formula & space group & case & method & remark & result \\
\hline
adsorbed N$_{2}$H$_{4}$ on rutile TiO$_{2}$(110) after chlorination to 2.6 terminal plus 2.6 bridging Cl per nm² & - & coverage 0.87 per nm², intact & r2SCAN+rVV10 & - & net Bader charge on the adsorbate 0.17 e; vacuum level shift on adsorption -0.65 eV \\
diamond-cubic Ge & Fd-3m & Y on Ge's site, at the measured lattice, charge +1, atom: Ge with 4 Ge at 2.44 to 2.63 Å and 1 Y at 2.89 Å, 2.9 Å from the defect & PBEsol ΔSCF on r2SCAN geometries & such values missed their lab check; one k-point can split like atoms by about 0.3 eV; less sure, as charge may have moved towards the hole & core-level Ge 2p binding-energy shift (relative to the perfect crystal) 0.21 eV \\
gaseous TaF3Cl2 & - & name: dichlorotrifluorotantalum & r2SCAN-D4//ωB97X-D3(BJ) & not checked against measurements & vertical ionization energy 11.96 eV; adiabatic ionization energy 10.75 eV; vertical electron affinity 0.96 eV; adiabatic electron affinity 1.69 eV; anion vertical detachment energy 2.28 eV \\
Si(001) surface with a 2×1 surface unit cell and H termination & - & reaction H* + H* → H2(g) (recombinative desorption) at neighbouring atoms of two dimers in one row (Si-H and Sn-H), 2.36 nm² cell & r2SCAN+rVV10 & this method missed its lab check on barriers & activation barrier 1.64 eV; reverse barrier (from the adsorbed products) 0.03 eV; overall barrier (largest rise from any state to a later one, desorption included) 1.69 eV \\
amorphous SiO2 with 2.1 OSiMe3 and 2.1 OH per nm² & - & Mo atom (in F5Mo; bonded to 5 F, and to C of the surface) of reacted MoF6 (split into CH3F5Mo (with CH3 from the slab, with no bond to the surface) and F (on Si)), coverage 0.69 per nm² & HSE06 ΔSCF on r2SCAN+rVV10 geometries & its lab check passed, but had no case like this; one small patch, and a learned potential made the glass; the surface is metastable, as it has a lower form; its calibration, in a metal, may not carry over; other products may be lower; less sure, as electrons probably drifted into a level that the hole pulls down; functionals disagree widely; less sure for a transition metal in a compound & core-level Mo 3d5/2 binding energy (from the vacuum level of the adsorbate-free surface, calibrated to one measured line) 240.65 eV \\
gaseous CH3C(CH3)NCCH & - & 10 Pa in 100 Pa of N2 & unimolecular rate theory on ωB97M(2)//PBE0-D3(BJ) & the same calculation in ωB97M-V missed its lab check on main-group rates; faster routes may be missing & log10 of an upper bound on the total one-step unimolecular decomposition rate in s⁻¹ (100 °C) -35.1; log10 of an upper bound on the total one-step unimolecular decomposition rate in s⁻¹ (200 °C) -24.1; log10 of an upper bound on the total one-step unimolecular decomposition rate in s⁻¹ (300 °C) -16.8; log10 of an upper bound on the total one-step unimolecular decomposition rate in s⁻¹ (400 °C) -11.6; temperature at which an upper bound on the total one-step unimolecular decomposition rate reaches 0.01 s⁻¹ 710 °C \\
pristine Ru(0001) & - & C atom (in C4H10NSi; bonded to 3 H and C) of reacted SiH3(NEt2) (split into C4H10NSi (on Ru) and 3 × H (on Ru)), coverage 0.99 per nm² & RPBE ΔSCF on r2SCAN+rVV10 geometries & its lab check passed, but had no case like this; other products may be lower; the hole is probably overscreened in this small cell; a charge-transfer final state, so the main line may lie higher & core-level C 1s binding energy (from the Fermi level, calibrated to one measured line) 285.13 eV \\
w-AlN:Sb with Sb at 8.33% of cation sites & - & stress-free, one quasi-random Al44Sb4N48 cell, single domain & r2SCAN+rVV10 & not checked against measurements & elastic constant C11 354 GPa; elastic constant C12 137 GPa; elastic constant C13 99 GPa; elastic constant C33 351 GPa; elastic constant C44 94 GPa \\